Computed values

Task: estimate the HSE result for silicon at the nitrogen position (site 2 of 6) in In2GaAl3N6 (space group No. 6) (with 16.7% silicon).
Answer: calculated occupied-unoccupied gap 0.000 eV

Task: estimate the SOGGA11 result for phosphorus at the selenium position in W2SSeTe2 (space group No. 156) (1/4 substitution).
Answer: calculated occupied-unoccupied gap 0.000 eV